Calculated properties

B2 Hf3 N2 in R-3m by GGA-PBE → magnetic moment 0.00 μB per atom
Li8 Mn2 O16 Pt3 Ru1 in P1 by r²SCAN+U (remark: the magnetic order is undecided) → largest local moment 2.64 μ_B, saturation magnetic polarisation Js 0.31 T, magnetic energy difference ΔE = E_other − EFM (lowest-energy other order) 0.0 meV per magnetic atom
half-Heusler NbCoSb by GGA-PBE → density 8.53 g cm⁻³, energy relative to the most stable decomposition products 27 meV/atom, cohesive energy 5.11 eV per atom, electronic DOS g(EF) 1.48 per eV per atom; vs observed: density 8.866 g/cm³ (half-Heusler, polycrystal, from lattice constant, hot pressed at 1100 C, X-ray density)
Al3 Co1 Fe4 O12 in R3 by r²SCAN+U → density 4.96 g cm⁻³, energy relative to the most stable decomposition products 39 meV/atom
Mn2 O6 Sb1 V1 in P2_1/c by r²SCAN+U → density 5.78 g cm⁻³
Cl1 N1 O4 W2 in Pm by r²SCAN+D4 → heat of formation -1.72 eV per atom
Au2 Ca6 Cl1 N3 in P-3m1 by r²SCAN → V/N 19.8 Å³ per atom
cubic Rb2TiF6 in Fm-3m by r²SCAN+rVV10 → density 3.66 g cm⁻³, energy relative to the most stable decomposition products 28 meV/atom, cohesive energy 4.88 eV per atom; vs observed: Rb2TiF6 (P-3m1): density 3.6 g/cm³
Ca2 Co2 Ga1 Ge5 in Ibam, no spin by r²SCAN → density 5.86 g cm⁻³, cohesive energy 3.91 eV per atom, electronic DOS g(EF) 0.427 per eV per atom
YSeBr in Pmmn by r²SCAN+rVV10 → density 4.48 g cm⁻³, cohesive energy 5.02 eV per atom
BaCd2CoO5 in I4/mcm by r²SCAN → magnetic moment 0.00 μB per atom
I4 Si1 Sr4 in C2/m by HSE06 under pressure (with r²SCAN's cells and pressures) → HSE06 minimum direct gap deformation potential dE_g^dir/d ln V 3.37 eV
As1 Fe2 O5 in C2/c by HSE06 → magnetic moment 0.00 μB per atom
Cl1 N1 O3 in Cmc2_1 by rev-vdW-DF2 → heat of formation -0.20 eV per atom
Al1 Cu2 Ga1 Se4 in I-4 by r²SCAN+rVV10 → V/N 21.4 Å³ per atom
Al4 Sc1 Ta1 in F-43m by r²SCAN → magnetic moment 0.00 μB per atom